* In₄AsP₃ (space group P4̄3m, No. 215), Ptᵢ, an ordered alloy: DD-RSH-CAM (remark: a lower state may be missing; this method missed its lab check) highest stable charge 1 e, lowest stable charge 0.00 e